Computed values

## PdSrBr₆ in R3̄, rhombohedral
GGA-PBEsol results
hole mass (harmonic mean over directions): 3.467 m_e
shear modulus (Hill average): 7.88 GPa
Young's modulus (Hill average): 21.54 GPa
elastic constant C11: 38.90 GPa
elastic constant C12: 20.09 GPa